crystal	system	theory	remark	Bader charge of the reacting O atom at the transition state [e]	Bader charge of the reacting H atom at the transition state [e]	Bader charge of the reacting Al atom at the transition state [e]	Bader charge of the reacting C atom at the transition state [e]
methylated a-SiO2 slab modeling SiOCH, bearing 2.8 Si-CH3 groups and 1.4 OH groups per nm²	reaction O-H* + AlEt3 → O-AlEt2* + C2H6 (AlEt3 = triethylaluminium) at a full inhibitor layer of (dimethylamino)trimethylsilane (bound by SiMe3(NMe2) + H* → SiC3H9* + C2H7N; 0.7 per nm²), lateral cell area: 1.45 nm²	r2SCAN+rVV10	one patch of a glass that a learned potential made; the slab may have a lower form	-1.56	0.48	2.40	-0.60